Computed values

PBEsol+DMFT at 600 K run on Mg2CoO4 [Cmmm, no. 65], double counting: following, bands: pbesol, kelvin: 600 finished: magnetic-ion share of the DOS at whichever edge of that gap has the smaller share = 78 %
HSE06 run on BiNi2MoO4NF2 [Cm, no. 8] finished: calculated smallest direct band-gap energy E_g,dir = 3.20 eV
r2SCAN run on Mg2CrTiN4 [C2/m, no. 12] finished: volumetric mass density = 4.47 g/cm^3, ΔE vs. competing phases = 22 meV atom⁻¹, cohesive energy per atom = 5.04 eV/atom, DOS at the Fermi level = 0.14 per eV per atom
r2SCAN run on GeW2O6 [Pm, no. 6] finished: net spin moment = 0.0 μ_B/atom
r2SCAN run on MnCoAl2(110) surface [P4/mmm, no. 123] finished: work function Φ = 4.7 eV
r2SCAN run on Ti3Al2O [P4132, no. 213] finished: formation energy = -1.3 eV/atom
r2SCAN run on MnFeGa2 [I-4m2, no. 119] finished: volumetric mass density = 7.74 g/cm^3, ΔE vs. competing phases = 58 meV atom⁻¹, cohesive energy per atom = 3.52 eV/atom, DOS at the Fermi level = 0.51 per eV per atom
r2SCAN run on Ti2NiB3(131) surface [Cmcm, no. 63], spin-restricted finished: work function Φ = 4.5 eV
PBEsol run on ThC [P-3m1, no. 164] finished: net spin moment = 0.0 μ_B/atom
r2SCAN run on Cu3ScO6 [C2/c, no. 15] finished: cell volume per atom = 10 Å³ per atom
r2SCAN run on Mo3Mn(201) surface [P4/mmm, no. 123] finished: surface formation energy = 2.9 J/m2
r2SCAN+U run on SrFe2SiO5 [Cc, no. 9] finished: formation energy = -2.4 eV/atom
PBEsol run on Sc3ZrCo3Pd4Sn4 [R3m, no. 160] finished: max. atomic moment = 1.12 μB, saturation magnetisation μ_0M_s = 0.00 T, magnitude of the spin polarisation of the Fermi-level density of states = 0.00 %, energy advantage of parallel spin alignment over the best alternative arrangement = -39 meV per magnetic atom
r2SCAN+rVV10 run on SrCdSn [P63mc, no. 186] finished: cell volume per atom = 29 Å³ per atom
r2SCAN+rVV10 run on HfWO5 [P-1, no. 2] finished: formation energy = -3.0 eV/atom
diffusion Monte Carlo on cohesion (with LDA's fixed nodes, against r2SCAN) run on Be8SiC5 [I-4m2] finished: ΔE_coh (DMC − DFT) = -0.27 eV/atom
r2SCAN+rVV10 run on VSnAs2 [C2/m] finished: volumetric mass density = 6.98 g/cm^3, ΔE vs. competing phases = 81 meV atom⁻¹, cohesive energy per atom = 3.93 eV/atom, DOS at the Fermi level = 0.25 per eV per atom
r2SCAN run on YCuS2 [P21/c, no. 14] finished: modulus of rigidity = 45 GPa, E-modulus = 116 GPa
r2SCAN+rVV10 run on LaBi3O6 [I4/mmm, no. 139] finished: formation energy = -1.9 eV/atom
r2SCAN run on RuSi3 [I4/mmm, no. 139] finished: formation energy = -0.1 eV/atom
r2SCAN+rVV10 run on Co2B2O3Se3 [P1, no. 1] finished: volumetric mass density = 4.93 g/cm^3, ΔE vs. competing phases = 71 meV atom⁻¹, cohesive energy per atom = 5.32 eV/atom, DOS at the Fermi level = 0.20 per eV per atom
r2SCAN run on Zr2TiN4 [Amm2, no. 38] finished: formation energy = -1.7 eV/atom
r2SCAN run on Cu2O3 [R-3c, no. 167] finished: max. atomic moment = 0.83 μB, saturation magnetisation μ_0M_s = 0.00 T, energy advantage of parallel spin alignment over the best alternative arrangement = -135.5 meV per magnetic atom
HSE06 run on Cs2TlGaO4 [I-4] finished: calculated smallest direct band-gap energy E_g,dir = 2.94 eV, calculated band gap with SOC = 2.93 eV